Simulation summary

r2SCAN-D4//ωB97X-D3(BJ) predicts that the gas-phase dissociative ionization e⁻ + GeMe(NMe2) → Ge(NMe2)⁺ + CH3 + 2 e⁻ (remark: not checked against measurements) has a 0 K thermochemical limit for the reaction of 9.07 eV.
PBE0-D3(BJ)//ωB97X-D3(BJ) gives the dissociative (e,2e) reaction of gas-phase RuI(CO)4 leading to neutral Ru(CO)4 and the I⁺ ion (remark: not checked against measurements; includes a large, rough spin-orbit shift) a 0 K thermochemical limit for the reaction of 12.36 eV.